Computed values

K2AsH [Cmcm] | r2SCAN+rVV10 | avg. Bader vol. (K) 25.3 Å³ | avg. Bader vol. (As) 54.2 Å³ | avg. Bader vol. (H) 12.0 Å³
trigonal ZnB2C8N8 (zinc tetracyanidoborate) [P-3m1] | r2SCAN+rVV10 | avg. Bader vol. (Zn) 8.8 Å³ | avg. Bader vol. (B) 1.9 Å³ | avg. Bader vol. (C) 12.2 Å³ | avg. Bader vol. (N) 21.2 Å³
C15H8OCl4 [P1] | r2SCAN+rVV10 | avg. Bader vol. (C) 9.9 Å³ | avg. Bader vol. (H) 6.3 Å³ | avg. Bader vol. (O) 17.9 Å³ | avg. Bader vol. (Cl) 28.7 Å³
CaRhGe2 [Cmcm] | r²SCAN | avg. Bader vol. (Ca) 14.1 Å³ | avg. Bader vol. (Rh) 21.8 Å³ | avg. Bader vol. (Ge) 21.6 Å³
orthorhombic Ag$_2$Cr$_3$TaS$_8$ [P222$_1$] | r²SCAN | avg. Bader vol. (Ag) 20.9 Å³ | avg. Bader vol. (Cr) 10.0 Å³ | avg. Bader vol. (Ta) 12.4 Å³ | avg. Bader vol. (S) 23.2 Å³
monoclinic BaP$_5$ [P2$_1$/m] | r2SCAN+rVV10 | avg. Bader vol. (Ba) 25.9 Å³ | avg. Bader vol. (P) 23.8 Å³
tetragonal TiV$_2$Al$_4$ [I4/mmm] | r²SCAN | avg. Bader vol. (Ti) 12.5 Å³ | avg. Bader vol. (V) 13.4 Å³ | avg. Bader vol. (Al) 16.6 Å³
monoclinic LiAgZrSe$_3$ [P2$_1$/m] | r²SCAN | avg. Bader vol. (Li) 4.4 Å³ | avg. Bader vol. (Ag) 20.3 Å³ | avg. Bader vol. (Zr) 13.5 Å³ | avg. Bader vol. (Se) 33.3 Å³
LaSc2Se4 [Cmcm] | r²SCAN | avg. Bader vol. (La) 21.8 Å³ | avg. Bader vol. (Sc) 11.2 Å³ | avg. Bader vol. (Se) 31.5 Å³
hexagonal Zr$_2$Ni$_3$Ge [P6$_3$/mmc] | r²SCAN | avg. Bader vol. (Zr) 13.9 Å³ | avg. Bader vol. (Ni) 14.0 Å³ | avg. Bader vol. (Ge) 16.3 Å³
orthorhombic C$_2$H$_3$N [Cmc2$_1$] | r2SCAN+rVV10 | avg. Bader vol. (C) 9.5 Å³ | avg. Bader vol. (H) 5.6 Å³ | avg. Bader vol. (N) 20.6 Å³
orthorhombic MoFe$_{14}$Si [Cmmm] | r²SCAN | avg. Bader vol. (Mo) 14.1 Å³ | avg. Bader vol. (Fe) 11.5 Å³ | avg. Bader vol. (Si) 14.0 Å³